amorphous indium gallium zinc oxide with an atomic ratio of In:Ga:Zn = 3:1:1, In atom (bonded to 6 O; 3.57 Å from the defect) at an O vacancy holding two H (charge 0; as two H on metals; the missing O was bonded to 2 In and 2 Zn; nearest metals Zn at 1.9 Å, In at 2.2 Å, Zn at 2.5 Å, In at 2.5 Å and Zn at 3.0 Å) by DFT (r2SCAN) (remark: not checked against measurements; a learned potential made the glass; with the core hole its sign may differ) => In 1s XPS binding energy shift (initial-state approximation) referenced to the mean of all In sites in the defect-free film 0.17 eV, initial-state indium 1s core-electron binding energy minus that of the same atom without the defect -0.04 eV
amorphous InGaZnO₄ cooled from the melt at 3 K/ps, In atom (bonded to 5 O and 1 H; to 6 O without the defect; 1.98 Å from the defect) at an O vacancy holding two H (charge 0; as two H on metals; the missing O was bonded to 2 In and 1 Ga; nearest metals Ga at 1.9 Å, In at 2.0 Å, In at 2.5 Å, Zn at 3.1 Å and Ga at 3.4 Å) by DFT (r2SCAN) (remark: not checked against measurements; a learned potential made the glass; with the core hole its sign may differ) => In 1s XPS binding energy shift (initial-state approximation) referenced to the mean of all In sites in the defect-free film 0.54 eV, initial-state indium 1s core-electron binding energy minus that of the same atom without the defect 0.40 eV
amorphous indium gallium zinc oxide with an atomic ratio of In:Ga:Zn = 1:3:2, In atom (bonded to 6 O; to 5 O without the defect; 3.81 Å from the defect) at an O vacancy holding one H (charge +1; as H on metal; the missing O was bonded to 2 Ga and 1 Zn; nearest metals Ga at 1.7 Å, Zn at 1.9 Å, Ga at 2.1 Å, Ga at 2.9 Å and In at 3.5 Å) by DFT (r2SCAN) (remark: not checked against measurements; a learned potential made the glass; without the cell's charged background, about 0.2 eV higher per unit of positive charge; with the core hole its sign may differ) => In 1s XPS binding energy shift (initial-state approximation) referenced to the mean of all In sites in the defect-free film 0.18 eV, initial-state indium 1s core-electron binding energy minus that of the same atom without the defect 0.08 eV
amorphous In-Ga-Zn oxide (In:Ga:Zn = 2:1:2), In atom (bonded to 5 O; 2.59 Å from the defect) at interstitial H (charge -1; as a hydroxyl; nearest metals In at 2.6 Å, Zn at 2.7 Å, In at 2.7 Å, In at 2.7 Å and In at 2.8 Å) by DFT (r2SCAN) (remark: not checked against measurements; a learned potential made the glass; it may ionize in a larger cell; metals trap two of the electrons, and in HSE06 such forms are almost never as stable as charge +1; includes a lasting rearrangement of the glass; without the cell's charged background, about 0.2 eV higher per unit of positive charge; with the core hole its sign may differ) => In 1s XPS binding energy shift (initial-state approximation) referenced to the mean of all In sites in the defect-free film 0.24 eV, initial-state indium 1s core-electron binding energy minus that of the same atom without the defect -0.01 eV
amorphous indium gallium zinc oxide with an atomic ratio of In:Ga:Zn = 2:1:1, In atom (bonded to 5 O; to 6 O without the defect; 2.34 Å from the defect) at an O vacancy holding one H (charge +1; as H on metal; the missing O was bonded to 2 In and 2 Zn; nearest metals Zn at 1.8 Å, Zn at 2.0 Å, In at 2.3 Å, In at 2.6 Å and Ga at 3.4 Å) by DFT (r2SCAN) (remark: not checked against measurements; a learned potential made the glass; without the cell's charged background, about 0.2 eV higher per unit of positive charge; with the core hole its sign may differ) => In 1s XPS binding energy shift (initial-state approximation) referenced to the mean of all In sites in the defect-free film 0.43 eV, initial-state indium 1s core-electron binding energy minus that of the same atom without the defect 0.52 eV
amorphous indium gallium zinc oxide with an atomic ratio of In:Ga:Zn = 4:2:3, In atom (neighbours O at 2.09, 2.11, 2.12, 2.15 and 2.17 Å; nearest metal Zn at 3.07 Å; 3.59 Å from the defect) at interstitial H (charge +1; as a hydroxyl; nearest metals Zn at 2.3 Å, In at 2.6 Å, In at 2.6 Å, Zn at 2.6 Å and In at 3.0 Å) by DFT (r2SCAN) (remark: not checked against measurements; a learned potential made the glass; the structure isn't a minimum in HSE06; includes a lasting rearrangement of the glass; without the cell's charged background, about 0.2 eV higher per unit of positive charge; with the core hole its sign may differ) => In 1s XPS binding energy shift (initial-state approximation) referenced to the mean of all In sites in the defect-free film -0.14 eV, initial-state indium 1s core-electron binding energy minus that of the same atom without the defect -0.32 eV
amorphous indium gallium zinc oxide with an atomic ratio of In:Ga:Zn = 5:1:3, In atom (bonded to 5 O; 3.33 Å from the defect) at interstitial H (charge +1; as a hydroxyl; nearest metals In at 2.5 Å, In at 2.6 Å, In at 2.7 Å, In at 2.7 Å and In at 3.0 Å) by DFT (r2SCAN) (remark: not checked against measurements; a learned potential made the glass; without the cell's charged background, about 0.2 eV higher per unit of positive charge; with the core hole its sign may differ) => In 1s XPS binding energy shift (initial-state approximation) referenced to the mean of all In sites in the defect-free film 0.31 eV, initial-state indium 1s core-electron binding energy minus that of the same atom without the defect 0.20 eV
amorphous In-Ga-Zn oxide (In:Ga:Zn = 3:1:2), In atom (bonded to 5 O; to 6 O without the defect; 3.65 Å from the defect) at an O vacancy holding two H (charge 0; as two H on metals; the missing O was bonded to 4 In; nearest metals In at 1.9 Å, In at 2.2 Å, In at 2.4 Å, In at 2.4 Å and Ga at 3.4 Å) by DFT (r2SCAN) (remark: not checked against measurements; a learned potential made the glass; with the core hole its sign may differ) => In 1s XPS binding energy shift (initial-state approximation) referenced to the mean of all In sites in the defect-free film -0.04 eV, initial-state indium 1s core-electron binding energy minus that of the same atom without the defect 0.32 eV
In₂O₃ with an amorphous structure, In atom (bonded to 6 O; to 5 O without the defect; 3.74 Å from the defect) at interstitial H (charge +1; as a hydroxyl; nearest metals In at 2.5 Å, In at 2.6 Å, In at 2.7 Å, In at 2.7 Å and In at 2.7 Å) by DFT (r2SCAN) (remark: not checked against measurements; a learned potential made the glass; without the cell's charged background, about 0.2 eV higher per unit of positive charge; with the core hole its sign may differ) => In 1s XPS binding energy shift (initial-state approximation) referenced to the mean of all In sites in the defect-free film 0.11 eV, initial-state indium 1s core-electron binding energy minus that of the same atom without the defect 0.03 eV
amorphous indium gallium zinc oxide with an atomic ratio of In:Ga:Zn = 2:1:3, In atom (bonded to 6 O; 3.97 Å from the defect) at an O vacancy holding one H (charge -1; as H on metal; the missing O was bonded to 1 In and 2 Zn; nearest metals Zn at 1.9 Å, Zn at 2.2 Å, In at 2.4 Å, In at 2.8 Å and Zn at 3.1 Å) by DFT (r2SCAN) (remark: not checked against measurements; a learned potential made the glass; it may ionize in a larger cell; metals trap two of the electrons, and in HSE06 such forms are almost never as stable as charge +1; without the cell's charged background, about 0.2 eV higher per unit of positive charge; with the core hole its sign may differ) => In 1s XPS binding energy shift (initial-state approximation) referenced to the mean of all In sites in the defect-free film 0.33 eV, initial-state indium 1s core-electron binding energy minus that of the same atom without the defect -0.28 eV
amorphous indium gallium zinc oxide with an atomic ratio of In:Ga:Zn = 3:2:1, In atom (bonded to 6 O; 2.67 Å from the defect) at interstitial H (charge -1; as a hydroxyl; nearest metals Zn at 2.5 Å, Ga at 2.5 Å, In at 2.7 Å, In at 2.8 Å and Ga at 3.0 Å) by DFT (r2SCAN) (remark: not checked against measurements; a learned potential made the glass; metals trap two of the electrons, and in HSE06 such forms are almost never as stable as charge +1; without the cell's charged background, about 0.2 eV higher per unit of positive charge; with the core hole its sign may differ) => In 1s XPS binding energy shift (initial-state approximation) referenced to the mean of all In sites in the defect-free film 0.33 eV, initial-state indium 1s core-electron binding energy minus that of the same atom without the defect -0.05 eV
amorphous In-Zn oxide (In:Zn = 5:1), In atom (bonded to 6 O; 3.76 Å from the defect) at an O vacancy holding one H (charge +1; as H on metal; the missing O was bonded to 1 In and 2 Zn; nearest metals In at 1.8 Å, Zn at 2.1 Å, Zn at 2.7 Å, In at 3.6 Å and In at 3.6 Å) by DFT (r2SCAN) (remark: not checked against measurements; a learned potential made the glass; without the cell's charged background, about 0.2 eV higher per unit of positive charge; with the core hole its sign may differ) => In 1s XPS binding energy shift (initial-state approximation) referenced to the mean of all In sites in the defect-free film 0.44 eV, initial-state indium 1s core-electron binding energy minus that of the same atom without the defect 0.06 eV